the gas-phase reaction Hf(N(CH3)2)4 + Si(NH2)4 → Hf(NHSi(NH2)3)(N(CH3)2)3 + HN(CH3)2 (second reactant: a molecular model of an amino group; surface modeled: silicon nitride) was studied in ωB97M-V//ωB97X-D3(BJ) (remark: not checked against measurements; another of the model's groups binds in the highest saddle, which may lie too low), where its ΔH‡(298 K) relative to separated reactants on the singlet surface equals -36.1 kJ mol⁻¹.
the gas-phase ligand exchange TiF4 + SiH3N(CH3)2 → Ti(N(CH3)2)F3 + SiH3F was studied in ωB97M-V//ωB97X-D3(BJ) (remark: not checked against measurements), where its ΔH‡(298 K) relative to separated reactants on the singlet surface equals -0.1 kJ mol⁻¹.
Within PBE0-D3(BJ)//ωB97X-D3(BJ), the gas-phase reaction C6H5NH2 + Si(NH2)4 → NH3 + Si(NH2)3(NHC6H5) (second reactant: a molecular model of an amino group; surface modeled: silicon nitride) (remark: not checked against measurements) is found to have a ΔH‡(298 K) relative to separated reactants on the singlet surface of 100.5 kJ mol⁻¹.
the gas-phase reaction Mo(NtBu)2(StBu)2 + SiH4 → Mo(NtBu)2H(StBu) + SiH3(StBu) was studied in r2SCAN-D4//PBE0-D3(BJ) (remark: not checked against measurements), where its ΔH‡ (298 K), one step, relative to separated reactants equals 88.2 kJ mol⁻¹.